Calculated properties

an O vacancy with added 2 H near the interface of amorphous Al2O3 on amorphous InGa3Zn2O8 (4.9 Å into the amorphous InGa3Zn2O8 from interface 1) was studied in r2SCAN (remark: one site in one model; a lower structure may be missing; the passivant doesn't stay bonded at the defect; not checked against measurements), where its total binding energy with respect to 2 isolated H atoms (positive = stable), with the charge state held at +2 equals 5.44 eV.
Within PBEsol on HSE06 geometries, a vacancy–oxygen defect pair (V_Ge–O_i) in Ge (at the measured lattice, charge -1, spin 1/2, about Cs symmetry, nucleus: Ge with 4 Ge at 2.45 to 2.48 Å, 6.5 Å from the atom with the most spin) (remark: probably depends on the cell's size; sensitive to the k-mesh) is found to have a spin-up minus spin-down electron count in the atom's Voronoi cell of 0.011 electrons.
Within ωB97M-V//ωB97X-D3(BJ), the gas-phase dissociative electron attachment e⁻ + GeCl3(acac) → GeCl3⁻ + acac (acac: acetylacetonato) (remark: not checked against measurements) is found to have a thermodynamic energy threshold E_thr at 0 K of -0.90 eV.
Na on Ga's site in wurtzite GaN in P63mc (charge +1, spin 3/2, about C3v symmetry, nucleus: N with 3 Ga at 1.94 to 1.96 Å and 1 Na at 2.23 Å, with the most spin, mean of 3 alike) was studied in PBEsol on HSE06 geometries, where its isotropic part of the nitrogen-14 hyperfine tensor equals 4.53 MHz, its axial part b of the ¹⁴N hyperfine interaction (A∥ = a_iso + 2b) equals 7.54 MHz, its ¹⁴N nuclear quadrupole coupling constant equals 1.42 MHz and its spin-up minus spin-down electron count in the atom's Voronoi cell equals 0.508 electrons.
Within scalar-relativistic PBE0, a pair of neutral Ru and Sn atoms in vacuum (lowest electronic state found, relative to the separate atoms) (remark: not checked against measurements) is found to have a two-body interaction energy at 0.35 Å separation of 8557.6 eV, a two-body interaction energy at 0.4 Å separation of 5880.2 eV, a two-body interaction energy at 0.45 Å separation of 4226.8 eV, a two-body interaction energy at 0.5 Å separation of 3138.1 eV, a two-body interaction energy at 0.6 Å separation of 1795.7 eV and a two-body interaction energy at 0.7 Å separation of 1027.3 eV.
the reaction RhCl(CO)2* + Si* → Rh(CO)2* + SiCl* on Si-terminated MnP-type RhSi(011) (axes b < a < c) was studied in harmonic transition-state theory on r²SCAN+rVV10//rev-vdW-DF2 (remark: the same calculation in rev-vdW-DF2 missed its lab check on barriers), where its log10 k_fwd (s⁻¹ per site, unit coverages) at 200 °C equals 4.0, its log10 k_fwd (s⁻¹ per site, unit coverages) at 300 °C equals 5.7, its log10 k_fwd (s⁻¹ per site, unit coverages) at 400 °C equals 6.9 and its 300 °C reverse rate constant per site at unit coverages, log10(k/s⁻¹) equals 2.0.
the reaction CH3C(CH3)N* → CH3C(CH2)N* + H* on Si-terminated hexagonal MoSi2(10-11) was studied in rev-vdW-DF2, where its transition-state C–H bond length for the bond being broken equals 1.76 Å, its rigid-slab imaginary frequency at the first-order saddle point, given as a positive number equals 769 1/cm, its net Bader charge of the adsorbate at the transition state equals -1.39 e and its change in forward activation energy on including zero-point energy equals -0.16 eV.
A phosphorus–vacancy defect pair (P_C–V_Si) in 4H-SiC (in its lowest form at each charge) was studied in r2SCAN (remark: not checked against measurements), where its defect relaxation volume in charge state -3 at EF = E_VBM equals 10.0 Å^3, its relaxation volume in charge state -3 with the Fermi level at the conduction band minimum equals 8.9 Å^3, its dE_f/dε_∥ ((001) biaxial strain, tension positive, charge state -3, EF = E_VBM) equals -270 meV/% and its first derivative of the defect formation energy with respect to tensile strain, [100] uniaxial stress, q = -3, Fermi level pinned at the top of the valence band equals -108 meV/%.
The reaction Si-O + NH3 → Si-NH2 + H-O of one molecule with one Si-O bond in H-free amorphous silicon oxycarbide with 9 at.% C (Si42C10O64 model) (lowest found in a search over such bonds) was studied in r²SCAN+rVV10 (remark: this method missed its lab check on reaction energies; the glass is a bond-switching model), where its ΔE_rxn (vs. free molecule + empty glass, negative = favourable) equals -1.13 eV.
The band of the wag of SiH2 bonded to two Si (one mode per cell) at the reacting site before the step Si2H5* → SiH* + SiH4(g) (at two bonded surface atoms (Si-Si2H5 and Si-H)) on H-terminated Si(110) (apart from the reaction site) (1.3 nm² cell) was studied in PBEsol, where its harmonic wavenumber equals 649 1/cm.
a shorted capacitor of tetragonal (P4mm) PbTiO3 (001) between RuO2-ended SrRuO3(001) electrodes (9 cation planes thick, ending in PbO, cubic perovskite SrRuO3 strained to fit the film, abrupt single-domain model, at the interface that the polarization points toward) was studied in r²SCAN+rVV10 (remark: not checked against measurements), where its areal density of Pb(film)–Sr(electrode) contacts equals 6.6 per nm², its shortest contact distance between film Pb and electrode Sr atoms equals 3.96 Å and its average Pb(film)–Sr(electrode) contact distance equals 3.96 Å.
Within RPBE, a single Ru adatom at a type-A step edge (square microfacet) of Cu(111) (remark: the adatom is metastable, as it's lower once it enters or rearranges the surface) is found to have an adsorption energy difference between the foot of the step and the terrace (step minus terrace, negative if the step is favored) of -0.898 eV.
Within r2SCAN, hcp Ru(10-11) with a flat, clean surface (cut with its top layer 0.34 Å above the next, 105 Å² surface cell) is found to have a percentage change in the first interlayer spacing on relaxation of -18.6 %.
Zn on Zr's site in monoclinic ZrO2 in P21/c (charge -2, no free-carrier scattering, 1e20 defects/cm³, averaged over directions) was studied in r²SCAN + T-matrix and Boltzmann transport (remark: this method missed its lab check on dopants that give free carriers; the host's anharmonic force constants fit less well than usual), where its LTC at 300 K with the defect modelled solely by its mass difference ΔM equals 10.7 W/(m K).
Within RPBE//rev-vdW-DF2, the reaction SiF2* → SiF* + F* on Si-terminated TaSi2(10-12) (remark: not checked against measurements) is found to have a reaction energy E_rxn, non-interacting separate adsorbates of -0.13 eV.
Within HSE06 on r²SCAN geometries, an O atom (neighbours Ga at 1.84 Å (which has 4 O), Zn at 2.05 Å (4 O), Ga at 2.06 Å (5 O), Ga at 2.29 Å (5 O); 2.44 Å from the defect) at interstitial H (charge 0; as H on metal; nearest metals Zn at 1.8 Å, Ga at 2.6 Å, Ga at 2.7 Å, Ga at 2.8 Å and Ga at 2.9 Å) in gallium zinc oxide (amorphous, 1 Ga per 1 Zn) (remark: a learned potential made the glass; this form is never the stable one in HSE06) is found to have an atomic s spin population ρs in the PAW sphere of 0.005 electrons and a p contribution to the atom's net spin in its projector augmented-wave (PAW) sphere of 0.100 electrons.